We ran r2SCAN on N at an interstitial site (N_i) in Mo8Ga41 (space group R-3, rhombohedral) and found that its binding energy of a single interstitial N atom is 0.00 eV, its ΔV_rel(N_i) is 13.3 Å^3 and its change in total cell magnetisation on addition of one nitrogen atom is 0.00 μ_B.

We ran r2SCAN on N at an interstitial site (N_i) in Ti3GaC2 (space group P63/mmc, hexagonal) and found that its binding energy of a single interstitial N atom is 0.34 eV, its ΔV_rel(N_i) is 2.8 Å^3 and its change in total cell magnetisation on addition of one nitrogen atom is 0.00 μ_B.

When N at an interstitial site (N_i) in MnP-type PdGe is calculated with r2SCAN, the binding energy of a single interstitial N atom is -2.33 eV, the ΔV_rel(N_i) is 11.0 Å^3 and the change in total cell magnetisation on addition of one nitrogen atom is 0.00 μ_B.

We ran r2SCAN on N at an interstitial site (N_i) in Ba2Y2O5 (space group C2/m, monoclinic) (remark: with one O atom pushed out of its site) and found that its binding energy of a single interstitial N atom is -3.32 eV and its ΔV_rel(N_i) is 5.7 Å^3.

We ran r2SCAN on N at an interstitial site (N_i) in MnNi4 (space group I4/m, tetragonal) and found that its binding energy of a single interstitial N atom is -0.55 eV, its ΔV_rel(N_i) is 6.5 Å^3 and its change in total cell magnetisation on addition of one nitrogen atom is -1.7 μ_B.

We ran r2SCAN on interstitial N in Sc5As4Te (space group Immm) and found that its binding energy of a single interstitial N atom is -0.54 eV, its ΔV_rel(N_i) is 13.2 Å^3 and its change in total cell magnetisation on addition of one nitrogen atom is 0.00 μ_B.

When N at an interstitial site (N_i) in NiPdSi2 (space group P21/m, monoclinic) is calculated with r2SCAN, the binding energy of a single interstitial N atom is -0.86 eV, the ΔV_rel(N_i) is 9.1 Å^3 and the change in total cell magnetisation on addition of one nitrogen atom is 0.00 μ_B.

We ran r2SCAN on N at an interstitial site (N_i) in LaPd2Al10 (space group Fmmm, orthorhombic) and found that its binding energy of a single interstitial N atom is 1.84 eV, its ΔV_rel(N_i) is 1.4 Å^3 and its change in total cell magnetisation on addition of one nitrogen atom is 0.00 μ_B.